DFT results

dielectric-dependent r2SCAN hybrid on r2SCAN geometries gives interstitial Cu at the core of the pure-edge Lomer dislocation with Ga core atoms in gallium monoarsenide in F-43m (Burgers vector 1/2⟨110⟩, line along ⟨110⟩, glide plane (001), core structure: 5/7 ring, one defect per 16.0 Å of line) (remark: the same calculation in r2SCAN missed its lab check in Si; includes the potential of a charged line, which depends on the cell; the crystal between the cell's cores is strongly sheared) an Eb to the dislocation (q = +1, Eb > 0 attractive) of 0.89 eV.
r2SCAN predicts that interstitial manganese atom at the Frank partial dislocation bounding an extrinsic stacking fault in elemental silicon in Fd-3m (Burgers vector 1/3⟨111⟩, line along ⟨110⟩, fault plane (111), core structure: 5/7 ring, with every atom fourfold, one defect per 15.4 Å of line) (remark: this method missed its lab check) has an Eb to the dislocation (q = +1, Eb > 0 attractive) of 0.68 eV and an Eb to the dislocation (q = 0, Eb > 0 attractive) of 0.88 eV.
r2SCAN gives F_i at the In-terminated core of the 30° Shockley partial in indium monophosphide in F-43m (Burgers vector 1/6⟨112⟩, line along ⟨110⟩, glide plane (111), core structure: glide set, with its core atoms paired along the line, one defect per 16.7 Å of line) (remark: this method missed its lab check in Si; includes the potential of a charged line, which depends on the cell) a binding energy of the defect to the dislocation, positive for attraction, Fermi level 65% of the way from VBM to CBM, charge state +1 at the core vs -1 in the bulk of 1.39 eV and an Eb to the dislocation (q = +1, Eb > 0 attractive) of 2.73 eV.
r2SCAN predicts that Pt_Ge at the 90° Shockley partial in germanium in Fd-3m (Burgers vector 1/6⟨112⟩, line along ⟨110⟩, glide plane (111), core structure: glide set, with the double-period reconstruction, one defect per 16.1 Å of line) (remark: this method missed its lab check in Si) has a dislocation binding energy for a Fermi level 0.02 eV above the valence band maximum, positive if attractive of 0.82 eV and a dislocation binding energy for a Fermi level 0.24 eV above the valence band maximum, positive if attractive of 1.00 eV.
r2SCAN gives W on Si's site at the C core of the Lomer edge dislocation in SiC in F-43m (Burgers vector 1/2⟨110⟩, line along ⟨110⟩, glide plane (001), core structure: 5/7 ring, one defect per 12.3 Å of line) (remark: this method missed its lab check in Si; may be much too strong, as the cell's other dislocations add to the shear; the crystal between the cell's cores is strongly sheared) a dislocation binding energy for a Fermi level 0.34 eV above the valence band maximum, positive if attractive of 0.81 eV and a dislocation binding energy for a Fermi level 1.66 eV above the valence band maximum, positive if attractive of 1.69 eV.